MnNi2Ge (#225), on the lattice of Ni2MnSn by DFT-PBE => mean nearest-neighbour distance 2.623 Å, average of the 8 shortest interatomic distances from the Ge site 2.623 Å
Ni2FeMn (#119), +1.5% uniaxial strain along [100], other dimensions held by DFT-PBEsol (remark: not the ground state) => mean nearest-neighbour distance 2.429 Å, minimum first-shell distance around Mn 2.426 Å, maximum first-shell bond length around manganese 2.474 Å